Simulation summary

formula  system  theory  remark  post-reaction slab LUMO (vs. vacuum, any volatile product removed) [eV]
chlorine-covered (111) surface of silicon  reaction SiH3(g) + Cl* → SiH3Cl(g) (abstraction by a radical) at a surface Si atom, simulation cell of area 1.15 nm²  HSE06-D3(BJ)//r2SCAN+rVV10  its k-points omit Γ, so the gap may be too wide  -4.80